Simulation summary

Q: What does an independent-particle absorption spectrum (r2SCAN, shifted to HSE06's gap) give for BaSbS3 (P21/c)?
A: The birefringence at 589 nm is 0.108, the index of refraction n for 589 nm light is 2.46 and the calculated absorption onset relative to the band gap is 0.08 eV.

Task: estimate the an independent-particle absorption spectrum (r2SCAN, shifted to HSE06's gap) result for ordered K2Se0.5S0.5 (No. 166).
Answer: birefringence at 589 nm 0.001, index of refraction n for 589 nm light 1.86 and calculated absorption onset relative to the band gap 0.20 eV

Q: What does an independent-particle absorption spectrum (r2SCAN+rVV10, shifted to HSE06's gap) give for tritin tetraoxide (No. 14)?
A: The birefringence at 589 nm is 0.195, the index of refraction n for 589 nm light is 2.53 and the calculated absorption onset relative to the band gap is 0.33 eV.

Task: estimate the an independent-particle absorption spectrum (r2SCAN+rVV10, shifted to HSE06's gap) result for SbO2 (Pnna).
Answer: birefringence at 589 nm 0.117, index of refraction n for 589 nm light 2.21 and calculated absorption onset relative to the band gap 0.14 eV
In experiments on SbO2 (cervantite, Pna21), the refractive index is 2 (at 589 nm, single value listed).

Task: estimate the an independent-particle absorption spectrum (r2SCAN, shifted to HSE06's gap) result for potassium monoxide (No. 62).
Answer: birefringence at 589 nm 0.019, index of refraction n for 589 nm light 1.76 and calculated absorption onset relative to the band gap 0.25 eV

Q: What does an independent-particle absorption spectrum (r2SCAN+rVV10, shifted to HSE06's gap) give for AuKS4Sn (No. 2)?
A: The birefringence at 589 nm is 0.908, the index of refraction n for 589 nm light is 2.46 and the calculated absorption onset relative to the band gap is 0.45 eV.

Task: estimate the an independent-particle absorption spectrum (r2SCAN+rVV10, shifted to HSE06's gap) result for tetragonal AGS.
Answer: birefringence at 589 nm 0.042, index of refraction n for 589 nm light 2.61 and calculated absorption onset relative to the band gap 0.13 eV
Experiment gives AgGaS2 (I-42d) a size of the birefringence of 0.054 (at 10600 nm) and a refractive index of 2.4 (chalcopyrite).

Q: What does an independent-particle absorption spectrum (r2SCAN, shifted to HSE06's gap) give for CdCsSe3Y (No. 63)?
A: The birefringence at 589 nm is 0.166, the index of refraction n for 589 nm light is 2.42 and the calculated absorption onset relative to the band gap is 0.10 eV.

Q: What does an independent-particle absorption spectrum (r2SCAN+rVV10, shifted to HSE06's gap) give for CLa2N4 (No. 166)?
A: The birefringence at 589 nm is 0.011, the index of refraction n for 589 nm light is 2.61 and the calculated absorption onset relative to the band gap is 0.73 eV.

Q: What does an independent-particle absorption spectrum (r2SCAN, shifted to HSE06's gap) give for CdCs2O6Se2 (No. 166)?
A: The birefringence at 589 nm is 0.126, the index of refraction n for 589 nm light is 1.83 and the calculated absorption onset relative to the band gap is 0.44 eV.

Q: What does an independent-particle absorption spectrum (r2SCAN+rVV10, shifted to HSE06's gap) give for BCaCuO3 (No. 11)?
A: The birefringence at 589 nm is 0.328, the index of refraction n for 589 nm light is 2.03 and the calculated absorption onset relative to the band gap is 0.46 eV.

Task: estimate the r2SCAN+rVV10 result for CsScSe2 (No. 166) (gap: own, wavelength: 589, thickness: 500).
Answer: birefringence at 589 nm 0.307